DFT results

r2SCAN+rVV10 predicts that K2CaSnBr6 (R3) has an electrons per atom (filled shells, K 3p) of 6.0, a band centre from the valence band top (filled shells, K 3p) of -12.69 eV, an electrons per atom (filled shells, Sn 5s) of 2.0, a band centre from the valence band top (filled shells, Sn 5s) of -4.70 eV, an electrons per atom (filled shells, Sn 5p) of 1.4 and an electrons per atom (filled shells, Br 4p) of 5.6.
r²SCAN predicts that Ge1 Sb2 Zr5 (No. 140) has an electrons per atom (filled shells, Sb 5s) of 1.4, a band centre from the Fermi level (filled shells, Sb 5s) of -10.32 eV, an electrons per atom (filled shells, Sb 5p) of 3.6 and a band centre from the Fermi level (filled shells, Sb 5p) of -3.73 eV.
r2SCAN+U gives Ac2 Mn1 O6 Sn1 (No. 12) an electrons per atom (filled shells, Sn 5s) of 0.6, a band centre from the valence band top (filled shells, Sn 5s) of -7.88 eV, an electrons per atom (filled shells, Sn 5p) of 0.8, a band centre from the valence band top (filled shells, Sn 5p) of -5.37 eV, an electrons per atom (filled shells, O 2p) of 4.9 and a band centre from the valence band top (filled shells, O 2p) of -3.61 eV.
r²SCAN predicts that Cu1 Ga2 Y1 (No. 166) has an electrons per atom (filled shells, Ga 4p) of 2.4 and a band centre from the Fermi level (filled shells, Ga 4p) of -2.85 eV.
r²SCAN gives Ga8 La3 Mg3 (No. 71) an electrons per atom (filled shells, Ga 4p) of 2.3 and a band centre from the Fermi level (filled shells, Ga 4p) of -2.93 eV.
r2SCAN+rVV10 gives Co2 Nb4 Pt1 Se12 (No. 12) an electrons per atom (filled shells, Co 3d) of 7.8, a band centre from the Fermi level (filled shells, Co 3d) of -1.93 eV, an electrons per atom (filled shells, Pt 5d) of 8.7, a band centre from the Fermi level (filled shells, Pt 5d) of -3.26 eV, an electrons per atom (filled shells, Nb 4d) of 4.1 and an electrons per atom (filled shells, Se 4p) of 4.3.
r²SCAN predicts that Au1 Nb2 Ta6 (No. 12) has an electrons per atom (filled shells, Ta 5d) of 4.0, a band centre from the Fermi level (filled shells, Ta 5d) of -1.87 eV, an electrons per atom (filled shells, Nb 4d) of 4.3, a band centre from the Fermi level (filled shells, Nb 4d) of -1.89 eV, an electrons per atom (filled shells, Au 5d) of 9.4 and a band centre from the Fermi level (filled shells, Au 5d) of -5.77 eV.
r2SCAN+rVV10 predicts that C₂H₈N₄O₆Zn (No. 2) has an electrons per atom (filled shells, N 2p) of 3.4, a band centre from the valence band top (filled shells, N 2p) of -3.81 eV, an electrons per atom (filled shells, H 1s) of 0.4 and a band centre from the valence band top (filled shells, H 1s) of -6.67 eV.
r²SCAN predicts that Al2 Ga2 La1 Y1 (No. 164) has an electrons per atom (filled shells, La 5d) of 2.1, a band centre from the Fermi level (filled shells, La 5d) of -1.61 eV, an electrons per atom (filled shells, La 4f) of 0.1, a band centre from the Fermi level (filled shells, La 4f) of -1.40 eV, an electrons per atom (filled shells, Y 4d) of 2.0 and a band centre from the Fermi level (filled shells, Y 4d) of -1.79 eV.
r²SCAN predicts that Al4 Cr1 Zr1 (No. 51) has an electrons per atom (filled shells, Zr 4d) of 3.1, a band centre from the Fermi level (filled shells, Zr 4d) of -2.08 eV, an electrons per atom (filled shells, Cr 3d) of 5.4, a band centre from the Fermi level (filled shells, Cr 3d) of -1.89 eV, an electrons per atom (filled shells, Al 3p) of 2.2 and a band centre from the Fermi level (filled shells, Al 3p) of -3.64 eV.
r²SCAN predicts that Fe3 Pt2 (No. 123) has an electrons per atom (filled shells, Fe 3d) of 6.6, a band centre from the Fermi level (filled shells, Fe 3d) of -3.15 eV, an electrons per atom (filled shells, Pt 5d) of 9.0 and a band centre from the Fermi level (filled shells, Pt 5d) of -3.84 eV.
r²SCAN gives Cu7 Pd1 (No. 225) an electrons per atom (filled shells, Pd 4d) of 9.5, a band centre from the Fermi level (filled shells, Pd 4d) of -3.31 eV, an electrons per atom (filled shells, Cu 3d) of 9.8 and a band centre from the Fermi level (filled shells, Cu 3d) of -2.77 eV.